DD-PBE0 on HSE06 geometries gives a chromium-for-lanthanum substitution (CrLa) in A-La2O3 (charge -1, spin 2, about C1 symmetry, nucleus: O with 1 Cr at 2.11 Å and 5 La at 2.67 to 2.97 Å, 2.11 Å from the atom with the most spin) a ¹⁷O isotropic hyperfine coupling constant of 0.86 MHz, a ¹⁷O anisotropic hfi parameter (A∥ − a)/2 of 1.35 MHz, an e²qQ/h for ¹⁷O of -1.96 MHz and a ∫(ρ↑ − ρ↓) dV over the atom's Voronoi cell of 0.031 electrons.